[optB88-vdW//rev-vdW-DF2] dissociation AlF* → Al* + F* on Al/Co-terminated CoAl(110) (remark: this method puts whole depositions too far uphill): ΔE_r (each adsorbed species calculated separately) = 1.34 eV
[DD-PBE0] O interstitial in amorphous In-Ga-O (In:Ga = 1:1), at a site where it rests at charge 0 as a peroxide ion, with O bonded to Ga at 1.90 Å, In at 2.43 Å, and O bonded to In at 2.12 Å, In at 2.14 Å (remark: a learned potential made the glass; not checked against measurements, and a related check on crystals missed; a single hole may be bound too weakly; one site in one model): acceptor level (0/-) below E_c = 0.72 eV, double acceptor level (-/2-) below E_c = 1.52 eV, acceptor level (0/-) above E_v = 2.77 eV, double acceptor level (-/2-) above E_v = 1.97 eV
[PBE0-D3(BJ)/SMD//B3LYP-D4] Si(OH)-Si + OH⁻ reaction in water (Si–Si cleavage below the dimer, H-capped Si9 cluster of Si(100)), 3 further explicit waters, etchant at 1 mol/L, associative path (remark: this method missed its lab check): Δ‡G at 25 °C (greatest increase from the reactants or any preceding local minimum) = 59.8 kJ mol⁻¹, log10 of the Eyring rate constant per bond (s⁻¹) at 25 °C and 1 M etchant = 2.3
[rev-vdW-DF2//r²SCAN+rVV10] H-passivated Si(001)-(2×1), reaction H(g) + H* → H2(g) (abstraction by a radical) at a surface Ge atom next to Ge, 2.36 nm² cell (remark: not checked against measurements): ΔE_rxn from the separated reactants to the separated products = -1.62 eV, E(adsorbed products) − E(separated reactants), before desorption = -1.66 eV, desorption energy E_des (gaseous product) = 0.04 eV
[r²SCAN] beta-Si3N4, oxygen hopping between interstitial positions, path: the lowest for long-range travel along one line, charge 0 (remark: not checked against measurements): migration energy barrier = 1.11 eV, migration volume (positive if pressure raises the barrier) = 2.0 Å^3, strain derivative of the migration barrier for biaxial strain in the (001) plane (tensile positive) = -29 meV/%, minimum strain derivative of the migration barrier over orientations, uniaxial stress along [100] (tensile strain positive) = -36 meV/%, maximum strain derivative of the migration barrier over orientations, uniaxial stress along [100] (tensile strain positive) = 41 meV/%
[HSE06 on r²SCAN geometries] amorphous InGaZnO4, O atom (bonded to 1 Ga and 2 Zn; 3.24 Å from the defect) at interstitial H (charge +1; as a hydroxyl; nearest metals In at 2.5 Å, Ga at 2.6 Å, Ga at 2.7 Å, Zn at 2.7 Å and In at 3.0 Å) (remark: such values missed their lab check; a learned potential made the glass): ¹⁷O quadrupolar coupling constant C_Q = 5.07 MHz
[r²SCAN molecular dynamics] Si (Fd-3m), primary knock-on silicon atom, bonded to 4 Si, 144-atom cell at 0 K, kicked about 3° off [-3-1-1], 57° from pointing at a bonded neighbour, on a line that passes 0.2 Å from the Si atom 4.5 Å ahead, one trajectory after a recoil of 22.6 eV: potential energy relative to the perfect crystal at 3.63 fs = 1.17 eV, potential energy relative to the perfect crystal at 5.5 fs = 2.32 eV, potential energy relative to the perfect crystal at 7.42 fs = 3.49 eV, potential energy relative to the perfect crystal at 11.45 fs = 5.04 eV, potential energy relative to the perfect crystal at 16.72 fs = 5.90 eV, potential energy relative to the perfect crystal at 24.66 fs = 10.69 eV
[LAK ΔSCF on r²SCAN geometries] a-In-Zn-O (cation ratio In:Zn = 1:2), In atom (with a share of the trapped electrons; neighbours O at 2.07, 2.11, 2.26 and 2.33 Å; nearest metal In at 3.05 Å; 2.78 Å from the defect) at interstitial H (charge -1; as a hydroxyl; nearest metals Zn at 2.4 Å, Zn at 2.5 Å, In at 2.6 Å, In at 2.6 Å and In at 2.8 Å) (remark: not checked against measurements; a learned potential made the glass; it may ionize in a larger cell; metals trap two of the electrons, and in HSE06 such forms are almost never as stable as charge +1; includes a lasting rearrangement of the glass; without the cell's charged background, about 0.2 eV higher per unit of positive charge): In 3d chemical shift in binding energy, referenced to the average of all In sites in the defect-free film = -0.59 eV
[r²SCAN+rVV10] one Ta atom on free-standing monolayer 1T-PtS2 with one S vacancy in the upper face, where it lands from below: electrons lost by Ta according to Bader charge analysis = 1.49 e, Hirshfeld magnetic moment of Ta = 1.39 μB, total magnetization = 5 μB, closest Ta–S distance = 2.27 angstrom, closest Ta–Pt distance = 2.89 angstrom
[PBE0-D3(BJ)/SMD//B3LYP-D4] oxidation of the Si–H bond in Si(OH)2F-H by H2O2 in aqueous solution, 3 further explicit waters, etchant at 1 mol/L, multistep oxidation (remark: this method missed its lab check; the change with temperature is unreliable): log10 of the Eyring rate constant per bond (s⁻¹) at 80 °C and 1 M etchant = -2.0
[optB88-vdW//r²SCAN+rVV10] Al2O3 (amorphous, 7.2 surface F per nm²), reaction F* + RuO4 → RuO4F* (bound by one of its O in the place of that F), 1.11 nm² cell (remark: not checked against measurements; one patch of a glass that a learned potential made; the slab has a lower form): reaction energy before product desorption, relative to the separated reactants = -0.17 eV
[B2GP-PLYP-D3(BJ)//ωB97X-D3(BJ)] the gas-phase dissociative electron attachment e⁻ + ZnHMe → ZnMe + H⁻ (remark: not checked against measurements): E_th (thermochemical, 0 K) = 2.77 eV
[rev-vdW-DF2] the reaction NH2NH* → NH2N* + H* on Rh(211) (remark: not checked against measurements): ΔE_r (each adsorbed species calculated separately) = 0.00 eV
[optB88-vdW//rev-vdW-DF2] reaction Co(tmeda)Cl2* + SiI3* → Co(tmeda)Cl* + SiClI3* on Si-terminated CoSi2(111), tmeda: tetramethylethylenediamine (remark: this method puts whole depositions too far uphill): ΔE_r (each adsorbed species calculated separately) = 0.09 eV
[transition-state theory on rev-vdW-DF2//r²SCAN+rVV10] non-crystalline TiO2 with 4.1 surface OH groups per square nanometer, reaction C6H6N* + H* → aniline at a full inhibitor layer of aniline (bound by aniline + OH* → C6H6N* + H2O; 2.7 per nm²), 1.46 nm² cell (remark: r2SCAN+rVV10 missed its lab check on layers' densities and losses; one patch of a glass that a learned potential made): k_B T² d ln k_fwd/dT at 250 °C = 0.41 eV, 250 °C rate constant in the forward direction, as log10(k/s⁻¹) = 8.7, decadic logarithm of the reverse reaction rate constant, k in s⁻¹, at 250 °C = 6.8, E_a,des of the gaseous product at 250 °C (Arrhenius) = 1.08 eV, log10 of the first-order rate constant for desorption of the gaseous product in s⁻¹ at 250 °C = 7.8
[harmonic transition-state theory on r²SCAN+rVV10//rev-vdW-DF2] H-transfer step from adsorbed CHC(C)NH2 to the Co(0001) surface, CHC(C)NH2* → CC(C)NH2* + H* (remark: the same calculation in rev-vdW-DF2 missed its lab check on barriers): log10 of the forward rate coefficient in s⁻¹ at 200 °C = 5.0, log10 of the forward rate coefficient in s⁻¹ at 300 °C = 6.4, log10 of the forward rate coefficient in s⁻¹ at 400 °C = 7.4, log10 of the reverse reaction rate per site in s⁻¹ at unit coverages and 300 °C = 7.1
[r²SCAN+rVV10//rev-vdW-DF2] sublimation 1/2 Ga2(C2H6NO)2(Me)4(s) → GaC4H12NO(g) (C2H6NO has SMILES CN(C)[O-]), molecular crystal, space group P21/c, 2 formula units per primitive cell (remark: the same calculation in rev-vdW-DF2 missed its lab check on differences between like compounds): static sublimation energy without vibrational contributions = 139.7 kJ mol⁻¹, ΔH_sub(298 K) = 131.5 kJ mol⁻¹
[PBE0-D3(BJ)] gaseous BBr3(CO): dipole moment of the molecule, μ = 2.21 D, HOMO eigenvalue = -8.03 eV, calculated energy difference between the LUMO and the HOMO = 5.25 eV, vibrational zero-point energy = 37.9 kJ mol⁻¹, S°(298 K) = 376 J/(mol K), ω of the strongest IR band (harmonic) = 2273 cm^-1
[PBEsol] perovskite SrTiO3 with 1 In substituting for Ti and 1 H interstitial per 8 formula units, lowest arrangement found, stress-free, space group P1, pseudocubic axes a ≤ b ≤ c (remark: not checked against measurements; omits the quantum motion that keeps real SrTiO3 non-polar; includes local shifts around the defects): average Ti polar off-centering along a = 0.044 angstrom, mean Ti polar displacement along the b axis = 0.005 angstrom, average polar displacement of Ti along c = 0.116 angstrom
[RPBE//rev-vdW-DF2] dissociation of adsorbed MoOI4 into adsorbed MoI4 and O on Mo/Si-terminated tetragonal MoSi2(110): activation energy (E_a) relative to the adsorbed reactant state = 0.75 eV, apparent activation energy relative to the gas-phase reactant = -3.33 eV
[DD-PBE0 on r²SCAN+rVV10 geometries] rutile TiO2 with 1 Ti replaced by Y and 1 interstitial lithium in a supercell of 8 formula units, lowest arrangement found, stress-free, space group P1 (remark: not checked against measurements): calculated band gap E_g = 3.90 eV
[harmonic transition-state theory on optB88-vdW//rev-vdW-DF2] surface reaction H2O_ads + I_ads → HI_ads + OH_ads on Al-terminated Al3Ta(110) (remark: the same calculation in rev-vdW-DF2 missed its lab check on barriers): log10 of the reverse reaction rate per site in s⁻¹ at unit coverages and 300 °C = 11.5
[transition-state theory on optB88-vdW//r²SCAN+rVV10 (no better than guessing on published processes)] bare W(110) surface versus an amorphous Si3N4 surface with 4.3 NH2 per nm² and 4.3 NH per nm², initial uptake of MoCl5 after the inhibitor acetylacetone (enol) (100 Pa; a layer with a one-molecule gap in each cell wherever it stays), precursor at 10 Pa (remark: r2SCAN+rVV10 missed its lab check on sticking probabilities; first steps on ideal surfaces, not a film's selectivity; one patch of a glass that a learned potential made; the slab has a lower form; this approach missed its lab check on selectivity; uptake on Si3N4 may be too high; uptake on W(110) may be too high): log10 of the uptake selectivity for W(110) over Si3N4 (ratio of rates) at 400 °C = 7.3, log10 of the uptake selectivity for W(110) over Si3N4 (ratio of rates) at 550 °C = 7.0
[HSE06 ΔSCF on r²SCAN geometries] amorphous Ga2O3, Ga atom (with a share of the trapped electrons; neighbours O at 1.86, 1.89 and 1.94 Å; nearest metal Ga at 2.41 Å; 3.6 Å from the defect) at an O vacancy holding one H (charge -1; as H on metal; the missing O was bonded to 4 Ga; nearest metals Ga at 1.9 Å, Ga at 2.1 Å, Ga at 2.2 Å, Ga at 2.3 Å and Ga at 3.2 Å) (remark: not checked against measurements; a learned potential made the glass; metals trap two of the electrons, and in HSE06 such forms are almost never as stable as charge +1; without the cell's charged background, about 0.2 eV higher per unit of positive charge): Ga 2p chemical shift in binding energy, referenced to the average of all Ga sites in the defect-free film = -0.43 eV